DFT results

- SnP4O12 [Pbcn]: DFT (r2SCAN) formation energy -2.17 eV/atom
- Th<sub>5</sub>AsS<sub>4</sub>(105) [Immm]: DFT-PBEsol surface energy 0.96 J/m2
- MgCN<sub>2</sub> [I-42d]: DFT (r2SCAN) density 1.94 g/cm³, energy above competing phases 94 meV/atom, cohesive energy 5.39 eV/atom
- Ba<sub>3</sub>Ru<sub>2</sub>O<sub>9</sub>(10-14) [R-3m]: RPBE adsorption energy of O by RPBE 2.70 eV
- zinc-blende CdTe [F-43m]: DFT (r2SCAN) formation energy -0.57 eV/atom [observed: formation enthalpy = -92.5 kJ/mol (single crystal, 298 K)]
- half-Heusler TiPtGe [F-43m]: DFT (r2SCAN) bulk modulus 167 GPa
- ordered Mg<sub>0.5</sub>Cd<sub>0.5</sub>S(110) [I-42d]: r²SCAN+rVV10 semilocal ionisation energy 6.62 eV, semilocal electron affinity 3.93 eV
- Cr<sub>5</sub>B<sub>3</sub> [I4/mcm]: DFT (r2SCAN) shear modulus 216 GPa, Young's modulus 527 GPa